Calculated properties

With r2SCAN, we obtain for a Ga atom (neighbours O at 1.84, 1.84, 1.86 and 1.88 Å; nearest metal Ga at 2.98 Å; 2.39 Å from the defect) at interstitial H (charge +1; as a hydroxyl; nearest metals Ga at 2.4 Å, Zn at 2.5 Å, Zn at 2.7 Å, Zn at 2.8 Å and Ga at 2.9 Å) in a-InGaZnO₄ (remark: such values missed their lab check; a learned potential made the glass; includes a lasting rearrangement of the glass) a C_Q (e²qQ/h) of ⁷¹Ga of 13.8 MHz and a η (EFG) of 0.59.